Cd$_4$Fe$_3$Ru (P4/mmm); LDA (remark: doubtful: it includes the strain energy of another functional's geometry); formation energy from the elements: 0.5 eV/atom